Simulation summary

monoclinic PdAg (Pm, no. 6) by PBEsol -> mean distance between the palladium site and the 12 closest atoms 2.792 Å
monoclinic Pd$_{2}$CuSn (P2$_{1}$/m, no. 11) by PBEsol -> mean distance between the palladium site and the 12 closest atoms 2.807 Å